First-principles data

When In₅N₃As₂ (space group C2) is calculated with SG4, the formation energy from the elements is 0.09 eV per atom.

We ran HSE06 on Cs2LiAlH6 (space group Fm-3m) and found that its formation energy from the elements is -0.24 eV per atom.

We ran LDA on SbPbF₇ (space group P1̄) (remark: doubtful: it includes the strain energy of another functional's geometry) and found that its formation energy from the elements is -2.34 eV per atom.

We ran HSE06 on CrPtPd₆ (space group P4/mmm) and found that its formation energy from the elements is -0.15 eV per atom.

We ran SevenNet-0 (machine-learned potential) on Co₂Ni₃Pt₅Cu₆ (space group P1) (P1 configuration, 47% heteroatomic pairs) and found that its formation energy from the elements is 0.02 eV per atom.

When Ni₂CuAl₄ (space group R3̄m) is calculated with LDA (remark: doubtful: it includes the strain energy of another functional's geometry), the formation energy from the elements is -0.50 eV per atom.

When ordered TaW₀.₈Mo₀.₂ (space group P4/mmm) is calculated with optB88-vdW (remark: doubtful: it includes the strain energy of another functional's geometry), the formation energy from the elements is -0.12 eV per atom.

We ran optB88-vdW on Ag₂MgI₄ (space group Cmmm) (remark: doubtful: it includes the strain energy of another functional's geometry) and found that its formation energy from the elements is -0.86 eV per atom.

We ran optB88-vdW on SnPt₄S₃Se₇ (space group P3m1) (remark: doubtful: it includes the strain energy of another functional's geometry) and found that its formation energy from the elements is -0.37 eV per atom.

We ran r2SCAN on Ag₇Al₂ (space group P3̄m1) and found that its formation energy from the elements is -0.01 eV per atom.

We ran HSE06 on UCuAs₂ (space group P4/nmm) (remark: doubtful: it includes the strain energy of another functional's geometry) and found that its formation energy from the elements is -0.85 eV per atom.

We ran MACE-MPA-0 (machine-learned potential) on MnPd₇ (space group I4/mmm) and found that its formation energy from the elements is -0.15 eV per atom.

We ran SOGGA on Nb₅Mo₃ (space group P4/mmm) and found that its formation energy from the elements is -0.11 eV per atom.

We ran MS-PBEl on In₂ZnSnSe₄ (space group I4̄2m) and found that its formation energy from the elements is -0.33 eV per atom.

We ran PET-MAD-S 1.6 (machine-learned potential) on NbW₃Se₇Te (space group P3m1) (remark: doubtful: it includes the strain energy of another functional's geometry) and found that its formation energy from the elements is -0.62 eV per atom.

We ran LDA on Sr2WTiO6 (space group C2/m) and found that its formation energy from the elements is -3.23 eV per atom.

We ran r2SCAN on SrMg2F6 (space group C2/m) and found that its formation energy from the elements is -3.97 eV per atom.

We ran PBEsol on La₆HfSc₂ (space group C2/m) (C2/m configuration, 67% heteroatomic pairs) and found that its formation energy from the elements is 0.10 eV per atom.

When ordered W₀.₂₅Mo₀.₇₅ (space group P2₁/m) is calculated with rSCAN (remark: doubtful: it includes the strain energy of another functional's geometry), the formation energy from the elements is 0.37 eV per atom.

We ran optPBE-vdW on Ba₂FeH₆ (space group Fm3̄m) (remark: doubtful: it includes the strain energy of another functional's geometry) and found that its formation energy from the elements is -0.51 eV per atom.

When HfRu₃Si₄ (space group Pm) is calculated with SOGGA (remark: doubtful: it includes the strain energy of another functional's geometry), the formation energy from the elements is -0.58 eV per atom.

When Zr₂InTe₄ (space group P2/m) is calculated with r2SCAN+SOC (remark: doubtful: it includes the strain energy of another functional's geometry), the formation energy from the elements is -0.88 eV per atom.

When La2Ru4GeSb3 (space group P-4m2) is calculated with SevenNet-0 (machine-learned potential), the formation energy from the elements is -0.59 eV per atom.

We ran PBEsol on ordered Mg₀.₂₅Cd₀.₇₅Te₀.₂₅Se₀.₇₅ (space group Cm) and found that its formation energy from the elements is -0.65 eV per atom.

When CaPdCuGa2 (space group I-4m2) is calculated with PBEsol, the formation energy from the elements is -0.50 eV per atom.

We ran HSE06 on HfMn₂Zn₃ (space group P4/mmm) and found that its formation energy from the elements is -0.11 eV per atom.

When PbSnSeTe (space group Amm2) is calculated with HSE06 (remark: doubtful: it includes the strain energy of another functional's geometry), the formation energy from the elements is -0.41 eV per atom.

When PbNiO₃ (lead nickelate) (space group Pm3̄m) is calculated with r2SCAN, the formation energy from the elements is -0.87 eV per atom.

When MgAg₂GeSe₄ (space group Ama2) is calculated with r2SCAN+rVV10 (remark: doubtful: it includes the strain energy of another functional's geometry), the formation energy from the elements is -0.51 eV per atom.

We ran PET-MAD-S 1.6 (machine-learned potential) on 211 MAX phase Hf₂AlC and found that its formation energy from the elements is -0.80 eV per atom.

We ran PBEsol on UCo₄Sn (space group F4̄3m) and found that its formation energy from the elements is -0.12 eV per atom.

We ran PET-OMat-S (machine-learned potential) on PrBiSe₃ (space group Cmcm) and found that its formation energy from the elements is -1.09 eV per atom.